Calculated properties

We ran r2SCAN-D4//ωB97X-D3(BJ) on the gas-phase dissociative ionization e⁻ + InH3(NCMe) → InH3⁺ (as loosely held pieces) + MeCN + 2 e⁻ (NCMe: acetonitrile) (remark: not checked against measurements) and found that its thermochemical threshold at 0 K is 10.07 eV.
We ran PBE0-D3(BJ)//ωB97X-D3(BJ) on the gas-phase dissociative ionization e⁻ + Rh(iPr-amd)(CO)2 → Rh(CO)2⁺ + iPr-amd + 2 e⁻ (iPr-amd: N,N'-diisopropylacetamidinato) (remark: not checked against measurements; a ground state's spin is unsure) and found that its thermochemical threshold at 0 K is 11.75 eV.